Computed values

When Ge5Sb3 (Pm-3m) is calculated with DFT (LDA), the Γ-point frequency of the computational cell's topmost phonon branch is 157.6 1/cm. When NiAg7Al8 (Pm-3m) is calculated with EAM (force field), the Γ-point frequency of the computational cell's topmost phonon branch is 245.1 1/cm. We ran PET-OMat-S (machine-learned potential) on InBiSb (P6_3/mmc) and found that its Γ-point frequency of the computational cell's topmost phonon branch is 93.54 1/cm. We ran SevenNet-0 (machine-learned potential) on Cs2RuF2I2Br2 (Fmmm) (remark: doubtful: it relaxed to a cell whose proportions differ from the given one's by over 8%) and found that its Γ-point frequency of the computational cell's topmost phonon branch is 519.7 1/cm and its mixing enthalpy with respect to I4/mmm Cs2RuF2Br4 and I4/mmm Cs2RuF2I4 is -5.240 meV/atom. When Nb3Ni (Pm-3n) is calculated with DFT-PBEsol, the Γ-point frequency of the computational cell's topmost phonon branch is 276.1 1/cm, the polycrystalline Poisson's ratio ν (Hill average) is 0.312, the longitudinal wave speed cL in a polycrystal is 5.940 km s⁻¹, the vt (polycrystal) is 3.103 km s⁻¹ and the elastic Debye temperature θD is 410.8 K. When CsRbAg2Br6 (I-4m2) is calculated with PET-OMat-S (machine-learned potential), the Γ-point frequency of the computational cell's topmost phonon branch is 208.7 1/cm and the mixing enthalpy with respect to I4/m RbAgBr3 and I4/m CsAgBr3 is 2.077 meV/atom. We ran MACE-MPA-0 (machine-learned potential) on Yb6O6Se2S (P-31m) (remark: doubtful: it relaxed to a cell whose proportions differ from the given one's by over 8%) and found that its Γ-point frequency of the computational cell's topmost phonon branch is 429.2 1/cm and its mixing enthalpy with respect to P-3m1 Yb2O2Se and P-3m1 Yb2O2S is 1.754 meV/atom. We ran MACE-MPA-0 (machine-learned potential) on Sr12Ag2MgIn (Cmmm) and found that its Γ-point frequency of the computational cell's topmost phonon branch is 158.6 1/cm and its mixing enthalpy with respect to I4/mmm Sr6AgIn and I4/mmm Sr6AgMg is 1.155 meV/atom.